Relaxed structures from a DFT study of the gas-phase oxidative addition MoCp(CO)(NO) + HBr → MoHCpBr(CO)(NO)

They can include metastable forms and fragments. Learned potentials proposed many of the starting structures.

A free molecule (1 Br, 6 C, 6 H, 1 Mo, 1 N and 2 O atoms, singlet), relaxed in ωB97X-D3(BJ):
17
pbc="F F F"
Mo 0.44 -0.592 0.006
Br -0.331 -2.544 -1.477
C -0.485 1.307 -1.099
H -0.132 1.657 -2.069
C -1.535 0.385 -0.873
H -2.101 -0.134 -1.645
C -1.682 0.19 0.53
H -2.408 -0.463 1.014
C -0.716 1.012 1.181
H -0.569 1.103 2.257
C 0.027 1.695 0.176
H 0.822 2.418 0.353
C 2.138 -1.133 -1.035
O 3.096 -1.407 -1.577
H 1.865 0.225 0.358
N 0.739 -1.587 1.439
O 0.833 -2.131 2.46

The reactants' complex (1 Br, 6 C, 6 H, 1 Mo, 1 N and 2 O atoms, singlet), relaxed in ωB97X-D3(BJ):
17
pbc="F F F"
Mo 0.201 -0.619 0.231
C -0.068 1.223 -1.228
H 0.368 1.263 -2.225
C 0.575 1.622 -0.005
H 1.569 2.056 0.086
C -0.365 1.439 1.051
H -0.192 1.665 2.103
C -1.578 0.922 0.497
H -2.495 0.701 1.041
C -1.377 0.791 -0.905
H -2.107 0.398 -1.614
C 2.009 -1.088 -0.377
O 3.095 -1.284 -0.713
N 0.51 -1.36 1.812
O 0.71 -1.744 2.904
Br -0.911 -2.694 -0.894
H 0.056 -3.29 -1.762
